Calculated properties

With r²SCAN+rVV10, we obtain for a film of P63/mmc Cr2AlC(0001) on P42/nmc HfO2(001), lattice match 2 a minimum distance across the interface d_min of 1.90 Å and an interface dipole (ID) of 0.0950 eV.
As measured, the interface of Si with Si3N4 (amorphous) has a valence band offset of 1.5 eV (Si's edge is the higher, film, approximate value) and a conduction band offset of 2 eV (Si3N4's edge is the higher, film, high-field injection and XPS). Calculations on the Fd-3m Si(100)/P63/m Si3N4(10-10) interface, lattice match 2 with r²SCAN+rVV10 with HSE06 band edges yield a hole barrier from the film into the substrate of 2.29 eV and an electron barrier from the substrate into the film of -2.39 eV.
Calculations on P63/mmc InGaO3(11-20) on P63mc InN(11-20) with r²SCAN+rVV10 with HSE06 band edges yield a hole barrier from the film into the substrate of -1.38 eV and an electron barrier from the substrate into the film of 1.23 eV.
Calculations on Pm-3m TbHg(110) on Fm-3m MgO(100), fit 2 with r²SCAN+rVV10 yield a minimum distance across the interface d_min of 2.35 Å and an interface dipole (ID) of 2.18 eV.
With r²SCAN+rVV10, we obtain for a film of R-3m PtCoO2(0001) on Fm-3m NdSb(100) a W_sep of 3.76 J m-2, a minimum distance across the interface d_min of 2.55 Å and a work function difference (film minus the substrate) of 1.32 eV.
Calculations on BeO(10−10) (wurtzite type) covered by Mo(110) with r²SCAN+rVV10 with HSE06 band edges yield a ΦBn of 5.09 eV.
With a dielectric-dependent hybrid with spin–orbit coupling, we obtain for K0.5Ag0.5TaO3/AgTaO3 on K0.5Ag0.5TaO3(001) (remark: this method failed a lab check: barrier for electrons) an electron barrier from the first layer into the second layer of 0.0538 eV.
Calculations on the InGaAs (In fraction 0.6875)/InAlAs (In fraction 0.3125) interface (substrate: InP(001)) with HSE06 with spin–orbit coupling yield an electron barrier from the first layer into the second layer of 0.895 eV, a hole barrier from the first layer into the second layer of 0.337 eV, a theoretical Eg(first layer) of 0.477 eV and a theoretical Eg(second layer) of 1.71 eV.
Calculations on the ZrTi2W2AlC4 (10-16) surface (P63/mmc) with DFT-r2SCAN yield a γ_surf of 2.49 J m-2.
Calculations on a film of F-43m BeTe(110) on R-3m Th3N4(0001) with r²SCAN+rVV10 yield a W_sep of 0.962 J m-2, a minimum distance across the interface d_min of 1.58 Å and an interface dipole (ID) of 1.25 eV.
With r²SCAN+rVV10 with HSE06 band edges, we obtain for a Fm-3m Ag(100)/F-43m BeTe(100) Schottky contact, lattice match 2 (remark: this method failed a lab check: a barrier's change between two metals on one substrate) a ΦBn of 1.87 eV and a ΦBp of 0.511 eV.
Calculations on the Fd-3m Ge(100)/Im-3 IrP3(100) interface with r²SCAN+rVV10 with HSE06 band edges yield a hole barrier from the film into the substrate of -0.630 eV and an electron barrier from the substrate into the film of -0.655 eV.
Calculations on the In0.1875Ga0.8125As0.625Sb0.375/GaAsSb (Sb fraction 0.5625) interface (substrate: InP(001)) with HSE06 with spin–orbit coupling yield an electron barrier from the first layer into the second layer of 0.224 eV, a hole barrier from the first layer into the second layer of -0.0834 eV, a theoretical Eg(first layer) of 0.552 eV and a theoretical Eg(second layer) of 0.693 eV.
Calculations on intermetallic Ir4Zn2GaAl (P4/mmm) with DFT-r2SCAN yield a ΔEf of -0.54 eV per atom.
With r²SCAN+rVV10, we obtain for Fm-3m MgO(100) on Fm-3m CsF(100) a W_sep of 0.457 J m-2, a minimum distance across the interface d_min of 2.24 Å and an interface dipole (ID) of 2.56 eV.
Calculations on a film of P63/mmc Ru(10-10) on P4/nmm BiOCl(001) with r²SCAN+rVV10 (remark: this method failed a lab check: work of separation) yield a W_sep of 0.759 J m-2.
Calculations on a film of P-3m1 HfTe2(0001) on Cmc21 WP2(010) with r²SCAN+rVV10 yield a W_sep of 0.319 J m-2, a minimum distance across the interface d_min of 3.19 Å and a work function difference (film minus the substrate) of -0.174 eV.
Calculations on the thallium gallium oxide Tl3Ga5O12 (Pc) with DFT-HSE06 yield a theoretical band-gap energy of 2.03 eV.
With r²SCAN+rVV10, we obtain for a film of Pnnm NiSb2(010) on R-3m B(01-12) a minimum distance across the interface d_min of 2.08 Å and an interface dipole (ID) of -0.283 eV.
Calculations on the scandium copper oxide Sc3CuO (Pm-3m) with DFT-r2SCAN yield a ΔEf of -1.37 eV per atom.
Calculations on the (130) face of titanium phosphide Ti3P (P42/n) with DFT-r2SCAN yield a γ_surf of 2.15 J m-2.
With DFT-PBEsol, we obtain for Ti2Ni8IrPtAl4 (P4/mmm) an incompressibility of 205 GPa.
Calculations on the (110) face of zirconium tungsten silicide Zr2W3Si (P4332) with DFT-r2SCAN yield a γ_surf of 2.44 J m-2.
Calculations on the (21-30) surface of ThTa3Ni2 (P6/mmm) (no spin) with DFT-r2SCAN yield a γ_surf of 2.19 J m-2.
With HSE06 with spin–orbit coupling, we obtain for the InAs/AlAsSb (Sb fraction 0.4375) interface (substrate: InP(001)) an electron barrier from the first layer into the second layer of 1.02 eV, a hole barrier from the first layer into the second layer of 0.216 eV, a theoretical Eg(first layer) of 0.319 eV and a theoretical Eg(second layer) of 1.55 eV.
With r²SCAN+rVV10, we obtain for a film of Fm-3m SrS(100) on F-43m ZnTe(110), lattice match 2 a W_sep of 0.425 J m-2, a minimum distance across the interface d_min of 2.39 Å and an interface dipole (ID) of -1.51 eV.
Calculations on a P6/mmm TaB2(0001)/4H SiC(0001)B Schottky contact, lattice match 2 with r²SCAN+rVV10 with HSE06 band edges (remark: this method failed a lab check: a barrier's change between two metals on one substrate) yield a ΦBn of 0.684 eV and a ΦBp of 2.46 eV.
With r²SCAN+rVV10 with HSE06 band edges, we obtain for a TiSe2 contact to 1L-WSe2 (remark: this method failed a lab check: a barrier's change between two contacts, against spectra) a ΦBn of 1.78 eV and a ΦBp of -0.0335 eV.
With DFT-r2SCAN, we obtain for Hf3Si (P42/n) a net spin moment of 0.00 Bohr magnetons per atom.
Calculations on the Si/GeSn (Sn fraction 0.03125) interface (substrate: Si0.955Ge0.045(110)) with HSE06 with spin–orbit coupling yield an electron barrier from the first layer into the second layer of 0.0746 eV, a hole barrier from the first layer into the second layer of -1.13 eV, a theoretical Eg(first layer) of 1.11 eV and a theoretical Eg(second layer) of 0.0581 eV.
With r²SCAN+rVV10 with HSE06 band edges, we obtain for WTeSe/ZrSe2 bilayer an electron barrier from the bottom layer into the top layer of 0.946 eV.
Calculations on SiH/ZrSeS bilayer with HSE06 with r²SCAN's spin-orbit shift yield a theoretical Eg(bottom layer) of 1.38 eV and a theoretical Eg(top layer) of 2.91 eV.